First-principles data

Crystal, Symmetry, Theory, Im(ñ) of the film at 532 nm, Real part of the film's complex refractive index at 532 nm
SrLaTiTaO4N2, "P1, No. 1", "r2SCAN with the gap of HSE06, with independent particles", 0.00, 2.75
Ti2NbO5N, "P21/c, No. 14", "r2SCAN with the gap of HSE06, with independent particles", 0.00, 2.79
ZrTiNb2O6N2, P-1, "r2SCAN with the gap of HSE06, with independent particles", 0.00, 2.78
ordered In0.5Al1.5S3, "R3, No. 146", "r2SCAN with the gap of HSE06, with independent particles", 0.00, 2.74
CS2, I-42d, "r2SCAN with the gap of HSE06, with independent particles", 0.00, 2.78
tetragonal SrTiO3, "I4/mcm, No. 140", "r2SCAN with the gap of HSE06, with independent particles", 0.00, 2.34
SiTe2, "I-42d, No. 122", "r2SCAN with the gap of HSE06, with independent particles", 0.01, 3.28
Ba2BeTe3, "Pnma, No. 62", "r2SCAN with the gap of HSE06, with independent particles", 0.01, 2.81